Calculated properties

PtAl2 in Fm-3m, Ar trapped at a vacancy of Pt, Ar next to 8 Al
functional: RPBE on rescaled r2SCAN geometries
remark: not checked against measurements; the lowest interstitial has a host atom off its site, which may take a high barrier to reach; in the undisturbed crystal it would dissolve less, bind to vacancies much more strongly and perhaps move faster
binding energy of interstitial Ar to the vacancy (positive if they attract, without zero-point energy): 1.98 eV
binding energy of interstitial Ar to the vacancy (positive if they attract, with zero-point energy from r2SCAN): 1.98 eV

titanium disilicide in Cmcm, Ar bound to the Si vacancy, the lowest of the inequivalent Si sites, Ar next to 4 Ti and 8 Si
functional: r2SCAN meta-GGA
remark: not checked against measurements; the lowest interstitial has a host atom off its site, which may take a high barrier to reach; the small cell strains the interstitial, raising its energy; includes the vacancy's move to another kind of site
binding energy of interstitial Ar to the vacancy (positive if they attract, without zero-point energy): 4.58 eV
binding energy of interstitial Ar to the vacancy (positive if they attract, with zero-point energy): 4.59 eV

titanium(IV) carbide in Fm-3m, Ar bound to the Ti vacancy, Ar next to 5 Ti and 9 C, host C displaced off the lattice sites
functional: PBEsol on rescaled r2SCAN geometries
remark: not checked against measurements; the lowest interstitial has a host atom off its site, which may take a high barrier to reach; the lone vacancy reconstructs, with host C displaced off the lattice sites
binding energy of interstitial Ar to the vacancy (positive if they attract, without zero-point energy): 3.92 eV
binding energy of interstitial Ar to the vacancy (positive if they attract, with zero-point energy from r2SCAN): 3.92 eV